First-principles data

According to rev-vdW-DF2, CH3CH2CH2* → CH3CHCH2* + H* on Rh(211) has a C-H distance in the transition state (breaking bond) of 1.38 Å, a magnitude of the transition state's imaginary frequency (rigid slab) of 468 cm-1, a net Bader charge on the adsorbate in the transition state of -0.06 e and a zero-point correction to the forward barrier of -0.10 eV.